Simulation summary

According to GGA-PBEsol, a (100) slab of orthorhombic MgNi5 (Cmmm) (10.7 Å slab) has an E_vac − EF of 4.54 eV.

According to GGA-PBEsol, the (11-20) surface of CrN2 (P-6m2) (8.0 Å film) has an E_vac − EF of 3.49 eV.

At the LDA level, a (10-11) slab of hexagonal CaY3 (P6_3/mmc) (8.5 Å slab) shows an E_vac − EF of 2.22 eV.

According to r2SCAN+D3(BJ), the (001) surface of Ag2ZnF5 (Cmcm) (5.3 Å film) has an E_vac − EF of 6.60 eV.

At the GGA-PBEsol level, the (001) surface of Au3Cu2 (C2/m) (13.4 Å film) shows an E_vac − EF of 4.96 eV.

According to GGA-PBEsol, a (110) slab of tetragonal FeNi2 (I4/mmm) (3.5 Å slab) has an E_vac − EF of 4.83 eV.

At the r²SCAN level, a (010) slab of orthorhombic SrCaAuAl (Amm2) (4.4 Å slab) shows an E_vac − EF of 2.32 eV.

According to GGA-PBEsol, an ultrathin sheet of As3Se4 has an E_vac − EF of 4.52 eV.